First-principles data

Q: What does r2SCAN give for monoclinic Sc3MoN5 [C2/m, monoclinic]?
A: The net moment is 0.0 μB/atom.

Task: estimate the r²SCAN+rVV10 result for orthorhombic Sc2SnO4 [Immm, orthorhombic].
Answer: energy of formation -3.0 eV/atom

Task: estimate the r2SCAN result for tetragonal Mn4Ni5Cu6Al [P4/mmm, tetragonal].
Answer: density 8.07 g/cm³, cohesive energy 4.08 eV/atom and states at Fermi level 0.372 per eV per atom

Q: What does r²SCAN+rVV10 give for triclinic RuAu3P3 [P-1, triclinic]?
A: The density is 11.41 g/cm³, the energy above competing phases is 100 meV/atom, the cohesive energy is 4.36 eV/atom and the states at Fermi level is 0.17 per eV per atom.